DFT results

Formula, Space group, Method, Result
rhombohedral KCd₄As₃, R3̄m, r2SCAN+rVV10, permittivity at 633 nm (ε1) 8.6; permittivity at 633 nm (ε2) 9.0
tetragonal Ir₄Zn, I4/m, r²SCAN, "electrons per atom (filled shells, Ir 5d) 8.0; band centre from the Fermi level (filled shells, Ir 5d) -3.61 eV; electrons per atom (filled shells, Zn 3d) 9.9; band centre from the Fermi level (filled shells, Zn 3d) -7.47 eV"